Simulation summary

near-interface V_O–S complex for SiO₂ on polar-face 4H-SiC, 0.9 Å into the amorphous SiO2 from interface 1, the Si face, (0001), of 4H-SiC against SiO2
functional: DFT (r2SCAN)
remark: one site in one model; not checked against measurements
binding energy (positive if bound) relative to a free S atom (charge 0 before and after): 3.57 eV
binding energy (positive if bound) relative to a free S atom (Fermi level at the VBM of 4H-SiC): 3.57 eV
binding energy (positive if bound) relative to a free S atom (Fermi level at mid-gap of 4H-SiC): 3.57 eV
binding energy (positive if bound) relative to a free S atom (Fermi level at the CBM of 4H-SiC): 3.57 eV

V_O–S complex near the a-SiO₂/a-InGaZnO₄ interface, model 2, 1.3 Å into the amorphous InGaZnO4 from interface 2
functional: HISS
remark: one site in one model; a lower structure may be missing; the passivant doesn't stay bonded at the defect; an unsure charge correction; its depth differs with its charge; not checked against measurements
binding energy (positive if bound) relative to a free S atom (Fermi level at the VBM of amorphous InGaZnO4): 11.85 eV
binding energy (positive if bound) relative to a free S atom (Fermi level at mid-gap of amorphous InGaZnO4): 4.74 eV